Cs2H2Te (C2/c), +2% biaxial strain in the (010) plane by MS-PBEl (remark: doubtful) → hole effective mass mh* harmonically averaged over directions 2.590 m₀
PbTh (I41/amd) by r2SCAN → DOS near EF (about ±0.2 eV) 0.882 states/eV per atom, ⟨vF⟩ 4.221 10⁵ m/s, E − E(P4/mmm) 33.50 meV atom⁻¹
CaBi2O6 (P-31m), -1% biaxial strain in the (10-10) plane by r2SCAN → energy relative to the unstrained structure 1.534 meV atom⁻¹, average in-plane stress (σxx + σyy)/2 (tensile > 0) -1.406 GPa
CrPt7 (Fm-3m) by WC → DOS near EF (about ±0.2 eV) 1.517 states/eV per atom, maximum site-projected spin moment 3.010 μB
As2Sc3Se (P-3m1), ε_[11-20] = +1%, uniaxial by r2SCAN → cell parameter a 3.879 Å, cell length c 9.479 Å, density 4.860 g/cm3, average nearest-neighbour interatomic distance 2.707 Å, min. Sc–1NN distance 2.675 Å, distance from scandium to the furthest atom in its first coordination sphere 2.822 Å
Ca2Lu3O8Sc (Cm) by PBEsol → heat of formation -3.42 eV/atom
Ti5Pt4NiGe5 (R3m) by SCAN+rVV10 (remark: doubtful: it includes the strain energy of another functional's geometry) → heat of formation -1.10 eV/atom
Fe7Al (I4/mmm), +3.6% biaxial strain in the (001) plane by HSE06 → calculated VBM–CBM gap 0.00 eV
GaNi3 (I4/mmm) by r2SCAN → Debye characteristic temperature from elastic data 414.1 K
B6Co2HfZr (C2/m) by r2SCAN+rVV10 → calculated VBM–CBM gap 0.00 eV
Na4O5Te (I4), (110) biaxial strain, ε = -0.5% by TPSSh → calculated VBM–CBM gap 3.02 eV
WSn2 (Fddd), on the lattice of CrSn2 by LDA → DOS near EF (about ±0.4 eV) 0.413 states/eV per atom
sulfur(VI) oxide (SO3) (P-421c), at 3 GPa by HSE06+D3(BJ) → calculated VBM–CBM gap 7.69 eV
In2Sn (Fm-3m), same cell size and shape as In2Ge by r2SCAN (remark: doubtful) → DOS near EF (about ±0.2 eV) 0.191 states/eV per atom
C3Sn2Ta5 (R-3m) by PET-OMat-S (machine-learned potential) → volume 14.8 A^3/atom
Au3Ta (Pmmn) by SevenNet-0 (machine-learned potential) → bulk modulus K 177 GPa